NbCrO4 in I4_1md by r²SCAN+U → net magnetic moment μ 0.00 μB/atom
Se8S in P2/c, temperature: 600, bands: hse06, carriers: electrons, doping: 19 by strained cells' levels (r²SCAN, without spin-orbit coupling) → deformation potential constant E1 for electrons 1.1 eV
phenakite-type BeP2N4 by r²SCAN → atomic volume 9.3 Å³/atom
BeZnSe2 in R3m, temperature: 300 by Boltzmann equation in PBEsol → isotropic average of κph at T = 300 K from the Peierls-Boltzmann equation at the PBEsol level 22.54 W m-1 K-1, lowest directional κL at 300 K from the PBEsol phonon Boltzmann transport equation 19.16 W m-1 K-1, κL,max/κL,min at 300 K from the PBEsol phonon BTE 1.27, mean relative phonon linewidth at 300 K (BTE, PBEsol) 0.65 %, ratio of off-diagonal to total phonon thermal conductivity at 300 K in a PBEsol BTE calculation 0.24 %